Task: estimate the PET-OMat-S (machine-learned potential) result for NiCuAs2 [P-3m1] (remark: without LO-TO splitting).
Answer: highest optical phonon frequency at Γ 259 cm^-1

Task: estimate the SevenNet-l3i5 (machine-learned potential) result for VTiCN [R3m].
Answer: lowest zone-centre optic mode frequency (negative when imaginary) 125.9 cm^-1

Q: What does DFT-HSE06 give for In2Ge2ScGaSe6 [C2] (remark: doubtful)?
A: The computed band gap is 0.37 eV.

Task: estimate the WC result for Y2ZnSb4 [P-4m2].
Answer: enthalpy of formation -0.72 eV atom⁻¹

Q: What does DFT-HSE06 give for PdGe2 [Pnnm, No. 58] (remark: without LO-TO splitting)?
A: The highest optical phonon frequency at Γ is 241 cm^-1.

Task: estimate the HSEsol result for La3Y3Li3Mg2Al [Imm2, No. 44] (using the La3Y3Zn3Mg2Al cell parameters).
Answer: near-Fermi-level density of states (DOS, window half-width ≈ 0.4 eV) 0.888 states/eV per atom

Task: estimate the DFT (LDA) result for PbZnSeTe [Cc, No. 9] (remark: without LO-TO splitting).
Answer: highest optical phonon frequency at Γ 218 cm^-1

Task: estimate the mBEEF result for Mg2BiAsO6 [Cmcm, No. 63].
Answer: computed band gap 4.00 eV